Compound  Space group  Functional  Remark  Result
ZrTh2Ca3P6  #12  r2SCAN  -  thorium electric field gradient (V_zz) 6.03 ×10²¹ V/m²; asymmetry parameter η of the Th EFG tensor 0.08; magnitude of the Th quadrupole coupling constant 454 MHz; position of the highest-frequency peak in the thorium NQR spectrum 136 MHz; zirconium electric field gradient (V_zz) -0.41 ×10²¹ V/m²; asymmetry parameter η of the Zr EFG tensor 0.90
Rb3NaB2O6  #164  r²SCAN shifted to the HSE06 gap  -  zero-frequency electronic refractive index 1.74; optical dielectric constant 3.04; refractive index n (λ = 589 nm) 2.80; double refraction at long wavelengths 0.357; birefringence Δn at 589 nm 2.119; absorption threshold for vertical transitions at α = 1 μm⁻¹ 2.00 eV
Zn3NiY3Ge2  #189  r2SCAN  metallic, and in good metals electrons carry most of the heat  B/G 1.65; longitudinal acoustic velocity 4.98 km/s; transverse wave speed c_T 2.88 km/s; mean sound speed 3.20 km/s; Debye temperature θ_D 358 K; minimal lattice thermal conductivity (k_min) 0.84 W m-1 K-1
AlAuCuPd  #216  r2SCAN  -  volume-normalised absorption cross-section of a small spherical particle in water over 400–700 nm 39 μm²/μm³; volume-normalised absorption cross-section of a small spherical particle in water over 700–1350 nm 0.80 μm²/μm³
K3Nd(C2O4)3·3H2O  P-1  r²SCAN+rVV10  -  electron effective mass at 9° from [10−1] 28 m0; effective electron mass m*_e (∥ [101]) 29 m0
C20H28AuS6  P-1  r²SCAN+rVV10  -  optical reflectivity R at 450 nm 14 %; optical reflectivity R at 550 nm 12 %; optical reflectivity R at 633 nm 10 %; optical reflectivity R at 650 nm 10 %
EuNa2IO6  #14  r2SCAN  -  atomic volume 13 Å3/atom
RbHgPuS3  Cmcm  r²SCAN+rVV10  -  electron effective mass m_e* along the c direction 2.1 m0; electron m* (∥ a) 6.8 m0
PdHg2Cs2Cl8  #12  HSE06  -  theoretical min. direct gap 3.43 eV; theoretical E_g^SOC 3.35 eV; theoretical spin-orbit-corrected direct band-gap energy 3.37 eV
Ca2Fr3I2Cl5  #139  r²SCAN+rVV10  -  CBM effective mass 0.34 m0
NiCa2Sr  #63  r²SCAN+rVV10  -  spectral width of the indefinite-permittivity range 0.00 eV; interband ε_2 averaged over 800–2500 nm 34
NiMo4V5  #123  r2SCAN  -  atomic volume 14 Å3/atom
Ru2TaHf  #123  r2SCAN  -  average QTAIM atomic volume of Hf 12.7 Å^3; average QTAIM atomic volume of Ta 13.7 Å^3; average QTAIM atomic volume of Ru 19.3 Å^3
SnAg3Se2S2  #5  r²SCAN+rVV10  -  interband ε_2 averaged over 800–2500 nm 5.9
BaNiIr2  R-3m  r2SCAN  -  Fermi-level DOS projected onto Ba 5d orbitals (per eV per Ba atom) 0.059; Fermi-level DOS projected onto Ni 3d orbitals (per eV per Ni atom) 0.83; Fermi-level DOS projected onto Ir 5d orbitals (per eV per Ir atom) 0.66
AlGeTe3  #36  r²SCAN+rVV10  -  magnitude of the Ge quadrupole coupling constant 5.35 MHz; position of the highest-frequency peak in the germanium NQR spectrum 0.855 MHz
ScRuAuZn  Pmmm  r2SCAN  -  atomic volume 16 Å3/atom
Fe3OF5  #31  r²SCAN+U  -  elastic modulus c44 91.2 GPa; elastic modulus c55 39.8 GPa; elastic modulus c66 36.1 GPa
Rh5Sc3Si2  #127  r2SCAN  -  average QTAIM atomic volume of Sc 10.5 Å^3; average QTAIM atomic volume of Rh 20.7 Å^3; average QTAIM atomic volume of Si 10.4 Å^3
CaNi2As2  I4/mmm  r2SCAN  -  magnitude of the Ni quadrupole coupling constant 6.21 MHz; position of the highest-frequency peak in the nickel NQR spectrum 3.11 MHz; arsenic electric field gradient (V_zz) 14.8 ×10²¹ V/m²; asymmetry parameter η of the As EFG tensor 0.00; magnitude of the As quadrupole coupling constant 111 MHz; position of the highest-frequency peak in the arsenic NQR spectrum 55.5 MHz
LiY2Ti2O5S2  Immm  r2SCAN  -  rigidity modulus 72.5 GPa; elastic modulus 185 GPa; ν 0.28; ρ 4.21 g/cc; bulk modulus (K) 135 GPa; universal anisotropy index (5G_V/G_R + K_V/K_R − 6) 0.44
Ir2ZrY2  #71  r2SCAN  -  heat of formation -0.8 eV/atom
Au6AgCr  #123  r2SCAN  -  theoretical VBM–CBM gap 0.0 eV
NiYCaO4  #107  r²SCAN+U  -  volume-normalised absorption cross-section of a small spherical particle in water over 400–700 nm 8.5 μm²/μm³; volume-normalised absorption cross-section of a small spherical particle in water over 700–1350 nm 15 μm²/μm³